DFT results

According to r2SCAN, Zr<sub>2</sub>PtZn in Amm2, #38 has a reflectance (450 nm) of 47 %, a reflectance (550 nm) of 55 %, a reflectance (633 nm) of 59 % and a reflectance (650 nm) of 59 %.
At the r2SCAN level, TaVS in P21/c shows a reflectance (450 nm) of 55 %, a reflectance (550 nm) of 55 %, a reflectance (633 nm) of 54 % and a reflectance (650 nm) of 54 %.
According to r2SCAN+rVV10, Tl2PbS2 in P-3m1 has a reflectance (450 nm) of 46 %, a reflectance (550 nm) of 42 %, a reflectance (633 nm) of 42 % and a reflectance (650 nm) of 41 %.
At the r2SCAN level, AgNbS2 in P63/mmc shows a reflectance (450 nm) of 31 %, a reflectance (550 nm) of 34 %, a reflectance (633 nm) of 42 % and a reflectance (650 nm) of 43 %.
According to r2SCAN, Sc<sub>3</sub>NiIn<sub>5</sub> in P-62m, #189 has a reflectance (450 nm) of 49 %, a reflectance (550 nm) of 47 %, a reflectance (633 nm) of 51 % and a reflectance (650 nm) of 52 %.
According to r2SCAN, Y8SiSe3S3 in R-3m has a reflectance (450 nm) of 26 %, a reflectance (550 nm) of 35 %, a reflectance (633 nm) of 42 % and a reflectance (650 nm) of 46 %.
According to r2SCAN, NiRuZnSn in F-43m, #216 has a reflectance (450 nm) of 44 %, a reflectance (550 nm) of 43 %, a reflectance (633 nm) of 54 % and a reflectance (650 nm) of 56 %.
According to r2SCAN, YIr4Ga6 in P-6m2 has a reflectance (450 nm) of 54 %, a reflectance (550 nm) of 55 %, a reflectance (633 nm) of 56 % and a reflectance (650 nm) of 55 %.
According to r2SCAN, La2P3 in R-3m has a reflectance (450 nm) of 42 %, a reflectance (550 nm) of 46 %, a reflectance (633 nm) of 51 % and a reflectance (650 nm) of 51 %.
According to r2SCAN, CaReN<sub>2</sub> in P4/mmm, #123 has a reflectance (450 nm) of 55 %, a reflectance (550 nm) of 54 %, a reflectance (633 nm) of 48 % and a reflectance (650 nm) of 48 %.
According to r2SCAN+rVV10, TiTeS in P2<sub>1</sub>/m, #11 has a reflectance (450 nm) of 32 %, a reflectance (550 nm) of 34 %, a reflectance (633 nm) of 40 % and a reflectance (650 nm) of 41 %.
At the r2SCAN level, Zr3Co2IrGa3 in P-62m shows a reflectance (450 nm) of 53 %, a reflectance (550 nm) of 56 %, a reflectance (633 nm) of 54 % and a reflectance (650 nm) of 54 %.
According to r2SCAN, zinc silicon arsenide (ZnSiAs<sub>2</sub>) in R3m, #160 has a reflectance (450 nm) of 36 %, a reflectance (550 nm) of 33 %, a reflectance (633 nm) of 31 % and a reflectance (650 nm) of 31 %.
According to r2SCAN, BaMg<sub>3</sub>Pd in Pm-3m, #221 has a reflectance (450 nm) of 47 %, a reflectance (550 nm) of 46 %, a reflectance (633 nm) of 43 % and a reflectance (650 nm) of 42 %.
At the r2SCAN+U level, Ba<sub>3</sub>Fe<sub>2</sub>GaO<sub>9</sub> in P-3m1, #164 shows a reflectance (450 nm) of 22 %, a reflectance (550 nm) of 19 %, a reflectance (633 nm) of 19 % and a reflectance (650 nm) of 22 %.
At the r2SCAN level, MnPd<sub>4</sub>Au<sub>4</sub> in I4/mmm, #139 shows a reflectance (450 nm) of 54 %, a reflectance (550 nm) of 55 %, a reflectance (633 nm) of 58 % and a reflectance (650 nm) of 58 %.
At the r2SCAN level, TaCrPt<sub>6</sub> in P4/mmm, #123 shows a reflectance (450 nm) of 59 %, a reflectance (550 nm) of 56 %, a reflectance (633 nm) of 60 % and a reflectance (650 nm) of 60 %.
According to r2SCAN, TaGa3 in I4/mmm has a reflectance (450 nm) of 58 %, a reflectance (550 nm) of 52 %, a reflectance (633 nm) of 52 % and a reflectance (650 nm) of 53 %.
According to r2SCAN, ScPd2In2 in P-3m1 has a reflectance (450 nm) of 49 %, a reflectance (550 nm) of 50 %, a reflectance (633 nm) of 53 % and a reflectance (650 nm) of 53 %.
According to r2SCAN+rVV10, RhGeTe4 in C2/m has a reflectance (450 nm) of 61 %, a reflectance (550 nm) of 62 %, a reflectance (633 nm) of 61 % and a reflectance (650 nm) of 62 %.
According to r2SCAN, Pd<sub>8</sub>Ge<sub>2</sub>Bi in C2/m, #12 has a reflectance (450 nm) of 51 %, a reflectance (550 nm) of 55 %, a reflectance (633 nm) of 58 % and a reflectance (650 nm) of 58 %.
At the r2SCAN level, Ca<sub>2</sub>IrPdSn<sub>4</sub> in Amm2, #38 shows a reflectance (450 nm) of 48 %, a reflectance (550 nm) of 47 %, a reflectance (633 nm) of 49 % and a reflectance (650 nm) of 49 %.
At the r2SCAN level, Mn<sub>2</sub>CoSi in Pmmm, #47 shows a reflectance (450 nm) of 48 %, a reflectance (550 nm) of 48 %, a reflectance (633 nm) of 47 % and a reflectance (650 nm) of 48 %.
According to r2SCAN, CaYCuZn in F-43m has a reflectance (450 nm) of 39 %, a reflectance (550 nm) of 33 %, a reflectance (633 nm) of 45 % and a reflectance (650 nm) of 50 %.
According to r2SCAN, RuPt in R-3m has a reflectance (450 nm) of 74 %, a reflectance (550 nm) of 78 %, a reflectance (633 nm) of 81 % and a reflectance (650 nm) of 81 %.
At the r2SCAN level, CuZnSe<sub>2</sub> in Pmn2<sub>1</sub>, #31 shows a reflectance (450 nm) of 10 %, a reflectance (550 nm) of 4 %, a reflectance (633 nm) of 25 % and a reflectance (650 nm) of 32 %.
At the r2SCAN level, La<sub>2</sub>Pd<sub>4</sub>AgGe<sub>3</sub> in P-4m2, #115 shows a reflectance (450 nm) of 42 %, a reflectance (550 nm) of 47 %, a reflectance (633 nm) of 50 % and a reflectance (650 nm) of 51 %.
According to r2SCAN, TaNb<sub>2</sub>VN in P4/mmm, #123 has a reflectance (450 nm) of 50 %, a reflectance (550 nm) of 57 %, a reflectance (633 nm) of 59 % and a reflectance (650 nm) of 59 %.
At the r2SCAN level, Rh2Pt3 in I4/mmm shows a reflectance (450 nm) of 74 %, a reflectance (550 nm) of 77 %, a reflectance (633 nm) of 79 % and a reflectance (650 nm) of 80 %.
At the r2SCAN level, Ti<sub>3</sub>ZnO in Cmcm, #63 shows a reflectance (450 nm) of 51 %, a reflectance (550 nm) of 54 %, a reflectance (633 nm) of 54 % and a reflectance (650 nm) of 54 %.
At the r2SCAN level, Ag<sub>5</sub>Ga<sub>2</sub>Sn in Immm, #71 shows a reflectance (450 nm) of 76 %, a reflectance (550 nm) of 77 %, a reflectance (633 nm) of 78 % and a reflectance (650 nm) of 78 %.
At the r2SCAN level, Ti<sub>2</sub>RuRh<sub>9</sub> in P4/mmm, #123 shows a reflectance (450 nm) of 70 %, a reflectance (550 nm) of 70 %, a reflectance (633 nm) of 71 % and a reflectance (650 nm) of 71 %.